{"compound": "La5Pb3I", "space_group": "P6_3/mcm", "method": "DFT-r2SCAN", "average volume of lanthanum atoms by Bader partitioning [Å³]": 27.0, "average volume of lead atoms by Bader partitioning [Å³]": 44.8, "average volume of iodine atoms by Bader partitioning [Å³]": 34.2}
{"compound": "Rb2PuSnSe4", "space_group": "P2/m", "method": "r2SCAN+rVV10", "average volume of rubidium atoms by Bader partitioning [Å³]": 28.7, "average volume of plutonium atoms by Bader partitioning [Å³]": 21.0, "average volume of tin atoms by Bader partitioning [Å³]": 23.1, "average volume of selenium atoms by Bader partitioning [Å³]": 37.0}
{"compound": "Mn5Ru", "space_group": "Cmmm", "method": "DFT-r2SCAN", "average volume of manganese atoms by Bader partitioning [Å³]": 13.1, "average volume of ruthenium atoms by Bader partitioning [Å³]": 19.5}
{"compound": "Co2FePdSe6", "space_group": "R3", "method": "DFT-r2SCAN", "average volume of cobalt atoms by Bader partitioning [Å³]": 10.7, "average volume of iron atoms by Bader partitioning [Å³]": 10.6, "average volume of palladium atoms by Bader partitioning [Å³]": 15.9, "average volume of selenium atoms by Bader partitioning [Å³]": 21.9}